Calculated properties

| compound | system | functional | remark | isotropic ²⁹Si hyperfine coupling a [MHz] | axial ²⁹Si hyperfine coupling b (A∥ = a + 2b) [MHz] |
|---|---|---|---|---|---|
| c-silicon | (Te_Si + Sb_Si) complex, charge 0, spin 1/2, about C3v symmetry, nucleus: Si with 4 Si at 2.35 to 2.36 Å, 5.72 Å from the atom with the most spin, mean of 6 alike | DD-PBE0 on HSE06 geometries | the cell is far too small for this state; the isotropic part lacks core polarization | -20.9 | -0.31 |